## amorphous SiO2 with 4.1 OH per nm², surface O atom (bonded to Si, and to Hf of the adsorbate; 0.5 Å below the adsorbate-free surface's top heavy atom; one of 2 alike) beside the adsorbed product of the step O-H* + O-HfBr3* → (O)2HfBr2* + HBr (earlier: HfBr4 binds at O-H and loses Br as HBr), coverage 0.69 per nm²
r²SCAN+rVV10 results
remark: one small patch, and a learned potential made the glass; the surface is metastable, as it has a lower form; the product may have lower forms
oxygen–silicon bond length: 1.62 angstrom
oxygen–hafnium bond distance to the adsorbate: 1.90 angstrom

## bare Ru(0001), reaction Ru(EtCp)2 → C14H17Ru* + H* (by C-H scission; Ru(EtCp)2 = bis(ethylcyclopentadienyl)ruthenium) at a full inhibitor layer of 1,2,4-triazole (bound by triazole → C2H3N3*; 3.8 per nm²), 1.57 nm² cell
optB88-vdW//r²SCAN+rVV10 results
remark: not checked against measurements; the inhibitors move aside, over an unknown barrier
reaction energy to the adsorbed products, relative to the separated reactants: -0.13 eV

## a-SiCN:H with 39 at.% H (modeled as Si₃₆N₂₂C₂₈H₅₄), reaction Si-CH3 + HCl → Si-Cl + CH4 of one molecule with one Si-CH3 bond, unreacted molecule beside one 1.87 Å bond chosen for a low-energy saddle point, where the attacked Si has 1 N and 3 C neighbours and the leaving C has 3 H and 1 Si, its other bonds lying at 111°, 111° and 112° to this one
r²SCAN+rVV10 results
remark: the glass is a bond-switching model
net Bader charge of the silicon atom under attack: 2.88 e
QTAIM charge of the leaving C atom: -0.66 e
q_Bader(Cl of the molecule): -0.30 e
net Bader charge on the transferring H: 0.30 e

## Si-Si bond-breaking attack of HF₂⁻(aq) on the Si(SiH₃)₂(OH)-SiH₃ cluster model of silicon, with 6 extra explicit water molecules and 1 M etchant, via an associative route
ωB97M-V/C-PCM//B3LYP-D4 results
remark: this method missed its lab check; the change with temperature is unreliable
common logarithm of the transition-state theory (TST) rate per bond per second in 1 molar etchant at 80 °C: -0.6

## monoclinic HfO₂, point defect Hg_Hf, overall spin moment 1 μB when the defect charge is -3, 0 μB when it is -4, metastable arrangement when it is -3
HISS results
remark: one charge is never the lowest (negative U); it has rearranged away from the named sites; this method missed its lab check
E(3−/4−) - E_VBM: 4.60 eV
E_CBM - E(3−/4−): 1.98 eV

## amorphous InGaZnO4 of low density (4.75 g/cm³), O atom (bonded to 2 Ga and 1 Zn; 3.07 Å from the defect) at interstitial H (charge -1; as a hydroxyl; nearest metals Ga at 2.4 Å, Ga at 2.5 Å, Zn at 2.5 Å, Zn at 3.2 Å and In at 3.4 Å)
LAK on r²SCAN geometries results
remark: such values missed their lab check; a learned potential made the glass; metals trap two of the electrons, and in HSE06 such forms are almost never as stable as charge +1; includes a lasting rearrangement of the glass
oxygen-17 quadrupolar coupling C_Q: 4.93 MHz

## Si, Cᵢ-Sn_Si complex, charge 0, Cs symmetry, local vibrational mode: the 3rd highest of 3, mostly of atoms other than the defect's C
PBEsol at r²SCAN's lattice results
harmonic wavenumber for a supercell of 64 lattice sites with single-k-point sampling: 527 cm^-1

## amorphous Al₂O₃ surface bearing 7.2 OH groups per nm², reaction Mo(C6H6)2 → Mo(C6H6)* + C6H6, cell footprint 1.11 nm²
r²SCAN+rVV10 results
remark: one patch of a glass that a learned potential made; the slab has a lower form
Bader charge of the reacting O atom at the transition state: -1.50 e
Bader charge of the reacting Mo atom at the transition state: 0.95 e

## the reaction RuF5* + Si* → RuF4* + SiF* on Ru/Si-terminated CsCl-type RuSi(110)
optB88-vdW//rev-vdW-DF2 results
remark: the same calculation in rev-vdW-DF2 missed its lab check; the barrier may be too low, as DFT didn't follow the whole path
activation energy relative to the separately adsorbed reactants: 0.88 eV

## Cl at the Σ27 (115) symmetric tilt grain boundary (tilt axis [11̄0]) in fcc Cu, solute concentration at the boundary of 1 atom/1.00 nm²
RPBE results
remark: the same calculation in r2SCAN missed its lab check
segregation energy at the most stable site, relative to a substitutional site in bulk Cu (negative = favorable segregation): -0.44 eV